FePt2Ni in I-4m2 / PET-OMat-S (machine-learned potential) / E_form: -0.18 eV per atom